{"formula": "zincblende Si0.5Ge0.5", "xc": "AM05", "formation energy per atom [eV per atom]": 0.03}
{"formula": "ordered Zr0.5Ti0.5N", "sg": "P4/mmm", "xc": "r2SCAN meta-GGA", "formation energy per atom [eV per atom]": -1.91}
{"formula": "MoTaZrSi6", "sg": "P2", "xc": "r2SCAN+rVV10", "remark": "doubtful: it includes the strain energy of another functional's geometry", "formation energy per atom [eV per atom]": -0.47}
{"formula": "TiSnPb2O6", "sg": "R3m", "xc": "r2SCAN meta-GGA", "formation energy per atom [eV per atom]": -2.09}
{"formula": "Ru2AsTe", "sg": "Pmm2", "xc": "DFT-LDA", "formation energy per atom [eV per atom]": 0.09}
{"formula": "CrEu2C4", "sg": "Ibam", "xc": "PBE+U", "formation energy per atom [eV per atom]": 0.11}
{"formula": "ordered WS1.5Se0.5", "sg": "Pmc21", "xc": "PBE+D3(BJ)", "formation energy per atom [eV per atom]": -0.86}
{"formula": "Hf2PbBaO6", "sg": "P4/mmm", "xc": "DFT (PBE)", "formation energy per atom [eV per atom]": -2.95}
{"formula": "BiTaK2O6", "sg": "Fm-3m", "xc": "MACE-MPA-0 (machine-learned potential)", "formation energy per atom [eV per atom]": -2.03}
{"formula": "MgSiO3 perovskite", "xc": "r2SCAN meta-GGA", "remark": "doubtful: it includes the strain energy of another functional's geometry", "formation energy per atom [eV per atom]": -2.92, "measured": "formation enthalpy = -1445.1 kJ/mol (perovskite, 298.15 K)"}
{"formula": "Mn3AlC", "sg": "Pm-3m", "xc": "revPBE", "formation energy per atom [eV per atom]": -0.22}
{"formula": "Mg3Se2S", "sg": "Imm2", "xc": "DFT-LDA", "formation energy per atom [eV per atom]": -1.35}